AgScSe2 (space group R3m) by r2SCAN meta-GGA → theoretical density 5.42 g/cm³, formation energy ΔEcp relative to the most competing phases 8 meV per atom, E_coh per atom 4.26 eV atom⁻¹ [experiment: AgScSe2 (orthorhombic, AgErSe2 type, P212121): density 5.33 g/cm³ (X-ray density)]
Fe2P-type dimanganese phosphide (space group P6̄2m) by r2SCAN meta-GGA → theoretical density 6.26 g/cm³, formation energy ΔEcp relative to the most competing phases 13 meV per atom, E_coh per atom 3.82 eV atom⁻¹, electronic density of states at the Fermi level N(EF) 0.48 per eV per atom [experiment: density 6.32 g/cm³ (Fe2P type)]
PdNb₂Te₆ (space group C2/m) by r2SCAN+rVV10 → theoretical density 7.15 g/cm³, formation energy ΔEcp relative to the most competing phases 9 meV per atom, E_coh per atom 4.14 eV atom⁻¹, electronic density of states at the Fermi level N(EF) 0.25 per eV per atom
SnAlCo₄Mn₂ (space group R3̄m) by r2SCAN meta-GGA → theoretical density 8.30 g/cm³, formation energy ΔEcp relative to the most competing phases 15 meV per atom, E_coh per atom 4.26 eV atom⁻¹, electronic density of states at the Fermi level N(EF) 0.48 per eV per atom
Zn₂CdHgMg₂As₄ (space group I4₁cd) by r2SCAN meta-GGA → theoretical density 5.66 g/cm³, formation energy ΔEcp relative to the most competing phases 59 meV per atom, E_coh per atom 2.27 eV atom⁻¹
VTa₂O₆ (space group P4₂/mnm) by r2SCAN meta-GGA → theoretical density 8.15 g/cm³, formation energy ΔEcp relative to the most competing phases -46 meV per atom, E_coh per atom 7.15 eV atom⁻¹
AgTl₂BrCl₂ (space group Cmmm) by r2SCAN meta-GGA → theoretical density 6.36 g/cm³, formation energy ΔEcp relative to the most competing phases 27 meV per atom
Bi₆LaSr₇Br₂ (space group Fm3̄m) by r2SCAN+rVV10 → theoretical density 6.03 g/cm³, E_coh per atom 3.55 eV atom⁻¹, electronic density of states at the Fermi level N(EF) 0.52 per eV per atom
Sr2AgSc2Ge2VO12 (space group Ibca) by r2SCAN meta-GGA → theoretical density 4.83 g/cm³, formation energy ΔEcp relative to the most competing phases 17 meV per atom, E_coh per atom 5.77 eV atom⁻¹
CsTlIn2O4 (space group I-4) by r2SCAN+rVV10 → theoretical density 6.76 g/cm³, formation energy ΔEcp relative to the most competing phases 139 meV per atom, E_coh per atom 3.96 eV atom⁻¹
RuCrB₈ (space group Fdd2) by r2SCAN meta-GGA → theoretical density 5.14 g/cm³, formation energy ΔEcp relative to the most competing phases 69 meV per atom, E_coh per atom 6.09 eV atom⁻¹, electronic density of states at the Fermi level N(EF) 0.11 per eV per atom
Re2IrB6 (space group Pmmn) by r2SCAN meta-GGA → theoretical density 12.60 g/cm³, formation energy ΔEcp relative to the most competing phases 53 meV per atom, E_coh per atom 6.91 eV atom⁻¹, electronic density of states at the Fermi level N(EF) 0.20 per eV per atom